At the WC level, Sr2TiAlO6 (space group #225) shows an average DOS within approximately ±0.2 eV of the Fermi level of 0.445 states/eV per atom.

According to r²SCAN+D4, xenotime-type lutetium phosphate (+3% strain along the [001] axis, no transverse cell relaxation) has an energy relative to the unstrained structure of 11.85 meV per atom and a stress along the uniaxial loading direction (positive for tension) of 10.67 GPa.